DFT (r2SCAN) predicts that MgAgCl3 (space group #11) has a d_min(Ag–any atom) of 2.510 Å.

hybrid DFT (HSE06) gives KAgO2 (space group C2/m) a d_min(Ag–any atom) of 1.997 Å.

DFT (r2SCAN) gives Cu2Ag (space group #12) a d_min(Ag–any atom) of 2.690 Å.